crystal & symmetry & case & theory & result \\
\hline
K2MnSi2O6 & C222_1 & - & r2SCAN & calculated Eg sampled on the k-grid (possibly larger than the full-zone gap, set to 0 when less than 0.1 eV) 2.66 eV \\
AlP2N3 & C2/m & +1% isotropic strain within the (001) plane & rev-vdW-DF2 & volume 12.3 Å^3/atom \\
Al4PAs3 & Pmm2 & - & GW (G0W0 from PBE) & calculated minimum direct energy gap 2.064 eV \\
InLiO & C2/m & - & r2SCAN & shortest In–neighbor distance in the first coordination shell 2.058 angstrom; longest center-to-vertex distance in the In coordination polyhedron 2.804 angstrom \\